DFT results

rhombohedral KPrO2(0001)/hexagonal SrTa4O11(11-20) interface | r²SCAN+rVV10 | shortest interatomic distance across the interface 1.84 Å